{"compound": "Ge-I", "system": "nitrogen–carbon defect pair (N(Ge)–C(Ge)), at the measured lattice, charge -2, spin 1/2, about C1 symmetry, nucleus: Ge with 3 Ge at 2.49 to 2.54 Å, 3.22 Å from the atom with the most spin", "method": "hybrid DFT (HSE06)", "remark": "probably depends on the cell's size; rough, as it's sensitive to the k-mesh; the isotropic part lacks core polarization", "smallest-magnitude principal value of the ⁷³Ge hyperfine tensor [MHz]": -139, "⁷³Ge principal hyperfine coupling constant of intermediate magnitude [MHz]": -141, "⁷³Ge A-tensor eigenvalue of largest magnitude [MHz]": -156}